Simulation summary

- Sc$_2$Ti (P6/mmm): r2SCAN meta-GGA spin polarisation of the current, negative for the minority spin 0.00 %, lowest plasma frequency of any direction 3.53 eV, highest plasma frequency of any direction 4.45 eV, resistivity times mean free path 9.7 10⁻¹⁶ Ω m², resistivity times mean free path, along the best axis 7.6 10⁻¹⁶ Ω m², resistivity times mean free path, along the worst axis 11.2 10⁻¹⁶ Ω m²
- NaPd$_3$H (Amm2): r2SCAN meta-GGA spin polarisation of the current, negative for the minority spin 0.00 %, lowest plasma frequency of any direction 3.36 eV, highest plasma frequency of any direction 6.26 eV, resistivity times mean free path 14.0 10⁻¹⁶ Ω m², resistivity times mean free path, along the best axis 7.8 10⁻¹⁶ Ω m², resistivity times mean free path, along the worst axis 25.1 10⁻¹⁶ Ω m²
- copper(I) telluride (P6$_3$/mmc): r2SCAN meta-GGA spin polarisation of the current, negative for the minority spin 0.00 %, lowest plasma frequency of any direction 4.13 eV, highest plasma frequency of any direction 5.20 eV, resistivity times mean free path 13.0 10⁻¹⁶ Ω m², resistivity times mean free path, along the best axis 10.0 10⁻¹⁶ Ω m², resistivity times mean free path, along the worst axis 15.3 10⁻¹⁶ Ω m²
- bismuth antimonide (Fm-3m): r²SCAN+rVV10 spin polarisation of the current, negative for the minority spin 0.00 %, root-mean-square Fermi velocity 9.84 10⁵ m/s, lowest plasma frequency of any direction 5.33 eV, resistivity times mean free path 19.1 10⁻¹⁶ Ω m², resistivity times mean free path, along the best axis 19.1 10⁻¹⁶ Ω m², resistivity times mean free path, along the worst axis 19.1 10⁻¹⁶ Ω m²